WC gives ZnMn<sub>4</sub>O<sub>8</sub> (space group R-3m) a density of states within about 0.4 eV of the Fermi level of 0.457 states/eV per atom, a spin polarisation near the Fermi level of -53.88 % and a largest spin moment on one atom of 3.217 μB.

DFT-LDA predicts that TlSbSTe (space group Pmm2) (remark: doubtful: it includes the strain energy of another functional's geometry) has an energy of formation of -0.09 eV/atom.

DFT (PBE) gives Pd2GeSi (space group P21) an energy of formation of -0.37 eV/atom.

DFT (PBEsol) predicts that SnS<sub>2</sub> (space group P4<sub>2</sub>/mnm) has a density of 4.353 g/cm³, a mean distance to the nearest neighbour of 2.514 Å, a lattice constant a of 6.077 Å, a lattice constant c of 3.777 Å and a mean distance from the S site to its 3 nearest neighbours of 2.555 Å. In the lab, SnS2 (hexagonal, P-3m1) shows a density of 4.5 g/cm³.

DFT (PBEsol) predicts that IrCoNiSi6 (space group I4mm) has a density of states within about 0.2 eV of the Fermi level of 0.284 states/eV per atom.

r2SCAN+rVV10 gives Bi<sub>4</sub>Se<sub>3</sub> (space group R-3m) (remark: doubtful: it includes the strain energy of another functional's geometry) an energy of formation of -0.30 eV/atom.

PET-MAD-S 1.6 (machine-learned potential) gives SiGe<sub>7</sub> (space group Amm2) a volume of 22.5 Å³/atom.

DFT (PBE) predicts that HgSiBi<sub>2</sub> (space group P3m1) has a density of states within about 0.2 eV of the Fermi level of 0.517 states/eV per atom and a mean Fermi velocity of 4.516 10⁵ m/s.